First-principles data

According to r2SCAN+rVV10, the reaction Al(CH3)3(g) → Al(CH3)2* + CH3* (dissociative adsorption; Al(CH3)2 goes to the Ga atom and CH3 to the As atom) at two top atoms that surface each other across a trough (bare Ga and bare As) on clean GaAs (110) facet (1.35 nm² cell) has a d(Al–Ga) at the TS (bond formed) of 2.52 Å, a d(C–As) at the TS (bond formed) of 2.40 Å, a TS bond length of the Al–C bond that is cleaved of 3.19 Å and a lower-bound estimate of the transition structure's imaginary frequency of 395 cm-1.